First-principles data

compound	symmetry	system	functional	remark	result
cubic BaSrCuAg	#216	-	r²SCAN	-	density of states N(E) averaged over approximately E<sub>F</sub> ± 0.2 eV 0.749 states/eV per atom; average Fermi velocity 4.921 10⁵ m/s; Drude plasma energy ħω_p averaged over directions 4.327 eV; orientation-averaged ρλ product 14.17 10⁻¹⁶ Ω m²
V2S3Se	Pm	on the lattice of Mo2S3Se	rVV10	-	density of states N(E) averaged over approximately E<sub>F</sub> ± 0.2 eV 0.435 states/eV per atom; near-E<sub>F</sub> spin polarization -60.62 %; highest spin moment of any atom 0.839 Bohr magnetons
tetragonal TiVGe	#129	-	r²SCAN	-	density of states N(E) averaged over approximately E<sub>F</sub> ± 0.2 eV 0.527 states/eV per atom; Drude plasma energy ħω_p averaged over directions 3.836 eV; in-plane Drude plasma frequency 4.252 eV; ħω_p,c 2.826 eV; orientation-averaged ρλ product 13.59 10⁻¹⁶ Ω m²; ab-plane ρ × λ 11.65 10⁻¹⁶ Ω m²
rhombohedral Hf<sub>2</sub>AuC	#160	-	rev-vdW-DF2	-	density of states N(E) averaged over approximately E<sub>F</sub> ± 0.2 eV 0.898 states/eV per atom; average Fermi velocity 2.890 10⁵ m/s
hexagonal TiBiS<sub>2</sub>	#187	fixed TiBiSe<sub>2</sub> cell	r²SCAN	-	density of states N(E) averaged over approximately E<sub>F</sub> ± 0.2 eV 0.305 states/eV per atom; average Fermi velocity 7.038 10⁵ m/s; near-E<sub>F</sub> spin polarization 29.36 %; highest spin moment of any atom 0.714 Bohr magnetons
hexagonal Sc<sub>2</sub>SbBi	#194	pressure: 1 GPa	vdW-DF3-opt1	-	density of states N(E) averaged over approximately E<sub>F</sub> ± 0.2 eV 0.231 states/eV per atom
Hf3MoCN3	No. 38	-	vdW-DF3-opt1	-	density of states N(E) averaged over approximately E<sub>F</sub> ± 0.2 eV 0.326 states/eV per atom
trigonal TiTaWRu<sub>3</sub>	#156	-	PBEsol	-	density of states N(E) averaged over approximately E<sub>F</sub> ± 0.2 eV 1.215 states/eV per atom; Drude plasma energy ħω_p averaged over directions 3.701 eV; in-plane Drude plasma frequency 3.521 eV; ħω_p,c 4.038 eV; orientation-averaged ρλ product 9.719 10⁻¹⁶ Ω m²; ab-plane ρ × λ 10.61 10⁻¹⁶ Ω m²
orthorhombic HfNi<sub>5</sub>	#65	-1.5% equibiaxial strain in (100)	HISS	-	density of states N(E) averaged over approximately E<sub>F</sub> ± 0.2 eV 0.299 states/eV per atom; E<sub>strained</sub> − E<sub>unstrained</sub> 4.848 meV per atom; mean in-plane stress σ<sub>∥</sub> (positive = tensile) -4.522 GPa
ScZn2	P6/mmm	-	WC+SOC	-	density of states N(E) averaged over approximately E<sub>F</sub> ± 0.2 eV 0.712 states/eV per atom; average Fermi velocity 4.652 10⁵ m/s
Pt2CoAl3	P4/mmm	-	AM05	-	density of states N(E) averaged over approximately E<sub>F</sub> ± 0.2 eV 0.542 states/eV per atom
C15 ZrCo<sub>2</sub>	#227	uniaxial strain ε = -0.8% along [001]	r²SCAN	-	density of states N(E) averaged over approximately E<sub>F</sub> ± 0.2 eV 1.205 states/eV per atom; Drude plasma energy ħω_p averaged over directions 3.886 eV; in-plane Drude plasma frequency 3.885 eV; ħω_p,c 3.889 eV; orientation-averaged ρλ product 8.448 10⁻¹⁶ Ω m²; ab-plane ρ × λ 8.438 10⁻¹⁶ Ω m²
orthorhombic ZrW<sub>2</sub>Si<sub>6</sub>	#21	-	WC	doubtful: the average over energy may be far from the value at the Fermi level itself, and can even change the other way	density of states N(E) averaged over approximately E<sub>F</sub> ± 0.2 eV 0.280 states/eV per atom
tetragonal WCu<sub>2</sub>In	#123	-	LDA	-	density of states N(E) averaged over approximately E<sub>F</sub> ± 0.2 eV 0.323 states/eV per atom; average Fermi velocity 6.266 10⁵ m/s
Mo3Si2	P4/mbm	on the lattice of Nb3Si2	LDA	doubtful: the average over energy may be far from the value at the Fermi level itself, and can even change the other way	density of states N(E) averaged over approximately E<sub>F</sub> ± 0.2 eV 0.721 states/eV per atom
trigonal V<sub>5</sub>Mo	#164	-	LDA	-	density of states N(E) averaged over approximately E<sub>F</sub> ± 0.2 eV 1.460 states/eV per atom